Calculations on the reaction O-AlMeCl* + H → O-AlCl* + CH4 (ligand's removal by a hydrogen atom; following O-H* + AlMe2Cl → O-AlMeCl* + CH4; the grafted Al is bonded to one O and one OH of the surface) on α-cristobalite SiO2(101) with a single-silanol density of 4.9 nm⁻² (1.63 nm² cell) with transition-state theory on HSE06-D3(BJ)//r2SCAN+rVV10 (remark: not checked against measurements) yield a log10 of the rate of crossing the barrier in s⁻¹ (from the gas at 1 Torr, per free site, 100 °C) of -8.3, a log10 of the rate of crossing the barrier in s⁻¹ (from the gas at 1 Torr, per free site, 200 °C) of -5.4, a log10 of the rate of crossing the barrier in s⁻¹ (from the gas at 1 Torr, per free site, 300 °C) of -3.5 and a log10 of the rate of crossing the barrier in s⁻¹ (from the gas at 1 Torr, per free site, 400 °C) of -2.2.